First-principles data

Calculations on paramontroseite VO2 (shear strain of +3.6% between the [001] and [100] directions) with TPSS yield an electronic DOS in a window of about ±0.4 eV centered on the Fermi energy of 0.463 states/eV per atom, a spin polarisation of the electronic states near the Fermi level of 97.22 % and a maximum local spin moment of 1.043 μ_B.
With AM05, we obtain for YLu3Zr2P6 in Amm2 (biaxially strained by +1.5% in the (010) plane) an electronic DOS in a window of about ±0.4 eV centered on the Fermi energy of 0.278 states/eV per atom.
With DFT (PBEsol), we obtain for TiAuAl in I4mm a θD from elastic constants of 337.4 K.
Calculations on Pt2P3N in P2_1 (uniaxially strained by -4.5% along [010], zero transverse strain) with HSE06 hybrid DFT yield a calculated energy band gap of 0.79 eV.
With r2SCAN meta-GGA, we obtain for thortveitite-type Y2Si2O7 a shortest O nearest-neighbour distance of 1.621 Å and a longest center-to-vertex distance in the O coordination polyhedron of 1.635 Å.
With SCAN+rVV10, we obtain for Cu2ZnSiS2Te2 in C2 a V/N of 21.4 Å³ per atom.
With rSCAN, we obtain for HfRu4Zn2Ge in P4/mmm a formation energy per atom of -0.33 eV atom⁻¹.
With r2SCAN+D3(BJ), we obtain for Ga7AlS8 in P3m1 ([11-20] axis strained uniaxially by -0.5%) a unit-cell parameter a of 3.575 Å, a length of lattice vector c of 31.16 Å, a ρ of 3.727 g/cc, a mean nearest-neighbor separation of 2.320 Å, a shortest S nearest-neighbour distance of 2.303 Å and a longest center-to-vertex distance in the S coordination polyhedron of 2.330 Å.
Calculations on TiFeIrIn in F-43m with DFT-LDA yield an electronic DOS in a window of about ±0.2 eV centered on the Fermi energy of 0.309 states/eV per atom and a mean Fermi speed of 2.106 10⁵ m/s.
Calculations on In3GaAlAs5 in Cm with DFT-LDA yield a formation energy per atom of -0.28 eV atom⁻¹.
Calculations on YSF in P-6m2 with PET-MAD-S 1.6 (machine-learned potential) yield a formation energy per atom of -3.33 eV atom⁻¹.
With DFT-LDA, we obtain for NaAuBaTeSe in P2 (remark: doubtful: it includes the strain energy of another functional's geometry) a ΔE_mix vs. P2/c NaAuBaSe2 and P2/c NaAuBaTe2 of 6.229 meV per atom.
Calculations on LaPdGa2Si in I4mm with PET-MAD-S 1.6 (machine-learned potential) yield a Voigt–Reuss–Hill shear modulus of 42.73 GPa, a Hill-averaged Young's modulus of 109.6 GPa, an elastic constant C11 of 128.0 GPa, an elastic constant C12 of 50.64 GPa, an elastic constant C13 of 66.27 GPa and an elastic constant C33 of 137.1 GPa.
Calculations on Ca3WO6 in C2/m ([100] axis strained uniaxially by +1.5%) with DFT (PBEsol) yield a calculated minimum direct energy gap of 3.117 eV.
With PET-OMat-S (machine-learned potential), we obtain for BaNi3 in R-3m ([0001] axis strained uniaxially by +1%) (remark: without LO-TO splitting) a highest-frequency Γ mode without LO–TO splitting of 256 cm⁻¹.
With HSE06 hybrid DFT, we obtain for Mg2La4TlGaN2 in I4/mmm a speed of sound (shear waves, polycrystal) of 2.752 km s⁻¹ and a θD from elastic constants of 317.7 K.
Calculations on Ga3AlSb4 in Pmm2 with r2SCAN meta-GGA yield a calculated minimum direct energy gap of 0.715 eV.
Calculations on KTaO3 in Pm-3m (uniaxially strained by +2% along [111], zero transverse strain) with DFT (PBEsol) (remark: without LO-TO splitting) yield a highest-frequency Γ mode without LO–TO splitting of 515 cm⁻¹. In the lab, unstrained KTaO3 (cubic perovskite, Pm-3m) shows a highest zone-centre phonon of 838 cm⁻¹ (232 K, infrared reflectance).
Calculations on BiTeF in R-3m with PET-MAD-S 1.6 (machine-learned potential) (remark: without LO-TO splitting) yield a highest-frequency Γ mode without LO–TO splitting of 379 cm⁻¹.
With DFT (PBEsol), we obtain for β-CoAl (biaxially strained by +2% in the (111) plane) a V/N of 11.6 Å³ per atom.
Calculations on Ag2HgZrS2TeSe in P1 with r2SCAN meta-GGA yield a formation energy per atom of -0.60 eV atom⁻¹.
Calculations on RbLiTlSb in R3m with r2SCAN meta-GGA yield a mean phonon thermal conductivity κph at a temperature of 300 K of 0.621 W m⁻¹ K⁻¹, a phonon thermal conductivity perpendicular to the c-axis at 300 K of 0.722 W m⁻¹ K⁻¹, a c-axis phonon thermal conductivity κph at T = 300 K of 0.418 W m⁻¹ K⁻¹ and an isotropic average of the lattice thermal conductivity tensor at 300 K in the absence of isotopic disorder of 0.635 W m⁻¹ K⁻¹.
Calculations on La3ScO in Pm-3m with SevenNet-l3i5 (machine-learned potential) yield a V/N of 26.4 Å³ per atom.
Calculations on GaAl3P2Bi2 in R3m with SevenNet-0 (machine-learned potential) yield a formation energy per atom of -0.14 eV atom⁻¹.
Calculations on Sc2InN3 in Immm ([100] axis strained uniaxially by +3%) with r2SCAN meta-GGA yield a V/N of 12.1 Å³ per atom.
Calculations on InGa3As4 in Pmm2 with GFN1-xTB (tight binding) yield a V/N of 24.3 Å³ per atom.
Calculations on Lu2HfO5 in C2/c with HSE06+BSE (remark: doubtful) yield a binding energy Eb of the lowest-energy direct exciton of 0.570 eV and an index of refraction n at a wavelength of 589 nm accounting for electron-hole attraction of 2.056.
With DD-r2SCANH, we obtain for SiH3Cl in Cmc21 (at 4 GPa) a calculated energy band gap of 8.04 eV.
With PET-OMat-S (machine-learned potential), we obtain for Ti2Pt3 in I4/mmm a Voigt–Reuss–Hill shear modulus of 65.84 GPa, a Hill-averaged Young's modulus of 176.6 GPa, an elastic constant C11 of 270.9 GPa, an elastic constant C12 of 110.9 GPa, an elastic constant C13 of 154.8 GPa and an elastic constant C33 of 299.5 GPa.
Calculations on RuAl2 in I4/mmm with DFT-LDA yield a V/N of 13.4 Å³ per atom.
With r2SCAN meta-GGA, we obtain for Na2BaSrAs2 in P-4m2 (remark: doubtful) a static k value of 10.0.
With HSE06 hybrid DFT, we obtain for BaSr3Cd2Sb4 in Cm a V/N of 35.4 Å³ per atom.